Q: What does WC give for rutile-type SiO2?
A: The formation energy is -2.85 eV/atom.
Experiment gives SiO2 (P42/mnm) a formation enthalpy of -874.4 kJ/mol (stishovite, 298 K).

Q: What does MACE-MPA-0 (machine-learned potential) give for NaLiCu2Se2 (space group Immm)?
A: The formation energy is -0.54 eV/atom.

Task: estimate the LDA result for MoSTe (space group P63mc).
Answer: formation energy -0.64 eV/atom

Task: estimate the PBE result for Pb2ZrTiO6 (space group Amm2, orthorhombic) (remark: doubtful: it includes the strain energy of another functional's geometry).
Answer: formation energy -2.37 eV/atom

Q: What does PET-MAD-S 1.6 (machine-learned potential) give for InGa2N3 (space group P3m1, trigonal)?
A: The formation energy is -0.41 eV/atom.

Q: What does SevenNet-l3i5 (machine-learned potential) give for B2 CaPd?
A: The formation energy is -0.68 eV/atom.

Q: What does SCAN give for BaAl2ZrO6 (space group R32, rhombohedral)?
A: The formation energy is -3.26 eV/atom.

Q: What does SevenNet-0 (machine-learned potential) give for MnFePtCo5 (space group Pmmm, orthorhombic)?
A: The formation energy is -0.04 eV/atom.